Computed values

Formula & Space group & Case & Method & Vacuum work function [eV] \\
\hline
Ti-Ta-Nb compound TiTa$_{2}$Nb$_{2}$ & C2/m & (100) slab, slab thickness = 20.0 Å & r2SCAN+SOC & 3.89 \\
Ta-Nb-W compound TaNbW$_{6}$ & Imm2 & (010) slab, slab thickness = 6.7 Å & DFT (PBEsol) & 4.86 \\
Ti-Ru-Zn compound Ti$_{3}$Ru$_{4}$Zn & R$\bar{3}$m & (11$\bar{2}$0) slab, slab thickness = 10.7 Å & N12 & 4.19 \\
Ni-Cu-Al compound NiCu$_{2}$Al & I$\bar{4}$m2 & (100) slab, slab thickness = 5.4 Å & r2SCAN+rVV10 & 4.63 \\